DFT results

Calculations on a neutral nickel vacancy in Fe₄Ni₅ (I4/mmm) (Ni-rich) with r2SCAN meta-GGA yield a formation energy E_f of 1.68 eV.
Calculations on Ni₁₂CuGe₃(114) (P4/mmm) with r2SCAN meta-GGA yield a work function of 4.86 eV.